Computed values

DFT-r2SCAN run on PdGa/AlAs (110) finished: interfacial energy σ = 0.99 J m⁻²
r2SCAN+rVV10 run on I4/mcm W₅Si₃ (101)/P4₂/mnm NiF₂ (101) finished: smallest cross-interface atomic separation = 1.84 Å, interface dipole Δ = -0.50 eV
r2SCAN+rVV10 run on P2₁/c La₂Si₂O₇ (001)/P6₃/mmc Ru (10-10) (remark: this method missed its lab check) finished: static dielectric constant ε_⊥ of the film perpendicular to its plane = 10.8
r2SCAN+rVV10 run on Fm-3m SrF₂ (111)/Im-3m Fe (111) (remark: this method missed its lab check) finished: static dielectric constant ε_⊥ of the film perpendicular to its plane = 6.39
r2SCAN+rVV10 run on Pnma CoB(001) on Pca21 ZrO2(100) finished: smallest cross-interface atomic separation = 1.39 Å, interface dipole Δ = 0.17 eV
r2SCAN+rVV10 run on I4/mcm AgAuF₄ (100)/P4/nmm SnO (001) finished: work per unit area to separate the interface into two free surfaces = 1.74 J m⁻², smallest cross-interface atomic separation = 2.00 Å, interface dipole Δ = 2.51 eV
r2SCAN+rVV10 run on Nb(110) on Si-ended CoSi(111) (FeSi structure) (remark: this method failed its lab check) finished: reversible work per unit area to separate the interface into two free surfaces = 4.42 J m⁻², W_adh (upper limit 2 × metal surface energy) = 4.42 J m⁻², Young–Dupré contact angle = 39 °
DFT-r2SCAN run on RuZn₃/Si (001) finished: interfacial energy σ = 0.70 J m⁻²
DFT-HSE06 run on Se in place of Ge at the interface of NiGe(101) on Ge(111), 1.79×10¹⁴ per cm² (remark: an idealized interface; the same calculation in r2SCAN failed its lab check) finished: energy with respect to the main interfacial site when replacing Ge in the germanium interior = 2.77 eV, substitutional impurity energy in the third atomic plane of germanium, referenced to the principal interface site = 2.08 eV, energy difference ΔE for Ge-site substitution in the first NiGe atomic layer, measured from the main interface site = 0.00 eV, dopant energy on the Ge sublattice deep inside NiGe, relative to the primary interface site = 1.57 eV
DFT-r2SCAN run on Ru on Ga2AsP(110) finished: interfacial energy σ = 1.34 J m⁻²
r2SCAN+rVV10 with HSE06 band edges run on film of P6₃/mmc BN (0001) on Pm-3m Mg₃NF₃ (100) finished: hole barrier from BN into Mg₃NF₃ = 0.16 eV, electron barrier from Mg₃NF₃ into BN = 0.19 eV
r2SCAN+rVV10 with HSE06 band edges run on Fdd2 Au2O3(110) on P4mm PbTiO3(100) finished: hole barrier from Au₂O₃ into PbTiO₃ = -1.05 eV, electron barrier from PbTiO₃ into Au₂O₃ = -1.41 eV